First-principles data

Within DFT-PBE, MgZrRuSn (space group F-43m) is found to have a density of states within about 0.2 eV of the Fermi energy of 0.450 states/eV per atom and an average electron speed at the Fermi level of 3.386 10⁵ m/s.
Cu$_{4}$SbCo$_{3}$O$_{8}$ (space group R-3m) was studied in DFT-r2SCAN, where its highest spin magnetic moment among all atomic sites equals 2.730 μ_B.